First-principles data

(01-12) trigonal Pt₃Ga₂Si₄ surface in No. 164
functional: r2SCAN
γ_surf: 1.14 J m⁻²

monoclinic Ca₃AgSi₃ in No. 12
functional: r2SCAN
modulus of rigidity: 41 GPa
tensile modulus: 101 GPa